| compound | space group | method | electron effective mass at 20° from the c axis [m0] | [101]-direction electron mass [m0] | me*[010] [m0] |
|---|---|---|---|---|---|
| ZnCoGe2O6 | P21/c | r2SCAN+U | 0.32 | 0.35 | 0.35 |